DFT results

Ca-Mn-Al compound CaMn₃Al₉ in C2/m, no. 12 by r²SCAN -> bulk modulus 83 GPa
Tm-Pt-Sn compound TmPt₇Sn₂ in I4/mmm, no. 139 by r²SCAN -> bulk modulus 176 GPa
Hf-V-Ir compound Hf₂VIr₃ in R3̄m, no. 166 by r²SCAN -> bulk modulus 249 GPa
Ca-Pt-Cd compound Ca₃Pt₄Cd₈ in Fm3̄m, no. 225 by PBEsol -> bulk modulus 91 GPa